## RbDy$_{2}$CuS$_{4}$ [Cmcm, No. 63]
r²SCAN results
volume: 23.3 Å³/atom